Computed values

Within r²SCAN+rVV10//rev-vdW-DF2, SiH₂N(CH₃)₂* → N(CH₃)₂* + SiH₂* on Si-terminated NbSi₂(101̄2) (remark: not checked against measurements) is found to have a reaction energy relative to isolated adsorbed species, without coadsorbate interactions of -0.20 eV. Within ωB97M-V//r²SCAN+rVV10, the etch step *TiBr + HBr(g) → *TiBr-Br + H (on 1 O) (HBr splitting its H-Br bond; once the site has reacted with 1 HBr) on TiO₂ (rutile, P4₂/mnm, clean (110) surface) (1.15 nm² cell) (remark: not checked against measurements; other bonds change too; sensitive to the slab's thickness; the product isn't quite the equation's) is found to have an energy of the product relative to the separated reactants of -0.49 eV. Within HSE06-D3(BJ)//r²SCAN+rVV10, the reaction Ru(CO)3(tmm·H)* + H2 → RuH(CO)3(tmm·H)* + H* (with that H on an atom that held the fragment) on amorphous SiO2 with 4.1 OH per nm², carrying the product of O-H* + Ru(tmm)(CO)3 → O-Ru(CO)3(tmm·H)* (1.45 nm² cell) (remark: not checked against measurements; a product has no bond to the surface, and might desorb; one patch of a glass that a learned potential made; other bonds change too; the slab has a lower form) is found to have a reaction energy from the separated reactants to the adsorbed products of -0.61 eV. the reaction SiH4* → SiH3* + H* on Si-terminated CoSi2(111) precovered with 3.6 CO per nm² (1.12 nm² cell) was studied in rev-vdW-DF2 (remark: not checked against measurements), where its reaction energy relative to isolated adsorbed species, without coadsorbate interactions equals -0.47 eV. Within rev-vdW-DF2, the reaction Al(N(CH3)2)* → Al* + N(CH3)2* on Al-terminated θ-CuAl2(001) (remark: this method puts whole depositions too far uphill) is found to have a reaction energy relative to isolated adsorbed species, without coadsorbate interactions of -0.05 eV. Within rev-vdW-DF2, the reaction cod* + O* → cyclo[CH2CH2CHCHCH2CHCHCH]* + OH* on Rh(111) (cod: 1,5-cyclooctadiene) (remark: not checked against measurements) is found to have a reaction energy relative to isolated adsorbed species, without coadsorbate interactions of -0.34 eV. the surface reaction SiH₂OC(CF₃)(CHC(CF₃)(O))(ads) → hfac(ads) + SiH₂(ads) on Ru(0001) (hfac: hexafluoroacetylacetonate) was studied in RPBE//rev-vdW-DF2 (remark: not checked against measurements), where its reaction energy relative to isolated adsorbed species, without coadsorbate interactions equals -0.08 eV. The etch step F2(g) → F (on a further Si) + F (on its neighbour Si), with the surface's Si-Si parted (the first reaction of F2 near the Si-Si dimer bond of (*Si)2(*SiH)SiH; doped with As; As in place of a subsurface Si, two bonds from the site) on H-terminated Si(100)-(2×1), one H per dimer atom (1.18 nm² cell) was studied in r²SCAN+rVV10 (remark: not checked against measurements), where its energy of the product relative to the separated reactants equals -6.49 eV. the splitting of surface-bound SiCl₂N(CH₃)₂ into surface-bound N(CH₃)₂ and SiCl₂ on the Si-terminated (210) face of TiSi (b shortest, a longest) was studied in optB88-vdW//rev-vdW-DF2 (remark: not checked against measurements), where its reaction energy relative to isolated adsorbed species, without coadsorbate interactions equals 0.44 eV. The reaction Si-O + HCl → Si-Cl + H-O of one molecule with one Si-O bond in amorphous silicon oxycarbide with 9% C and no H (modelled as Si42C10O64) (at one 1.7 Å bond picked for a low transition state, with the attacked Si bonded to 3 O and 1 C, and the leaving O to 2 Si at an angle of 125° to the bond) was studied in r²SCAN+rVV10 (remark: this method missed its lab check on reaction energies; the glass is a bond-switching model), where its Δ_rE relative to the infinitely separated molecule and glass, negative if exoergic equals -1.00 eV. Within r²SCAN+rVV10//rev-vdW-DF2, the decomposition of chemisorbed or physisorbed AlH₂I to surface-bound AlHI and H on Al/Co-terminated CoAl(110) (remark: this method puts whole depositions too far uphill; the slab's lower magnetic state isn't used) is found to have a reaction energy relative to isolated adsorbed species, without coadsorbate interactions of -0.19 eV. the dissociation of adsorbed Al(CH₃CH(CH₃)O)(C₂H₅) into adsorbed Al(CH₃CH(CH₃)O) and C₂H₅ on Al-terminated Al₃Ti(110) was studied in r²SCAN+rVV10//rev-vdW-DF2 (remark: this method puts whole depositions too far uphill), where its reaction energy relative to isolated adsorbed species, without coadsorbate interactions equals 1.04 eV.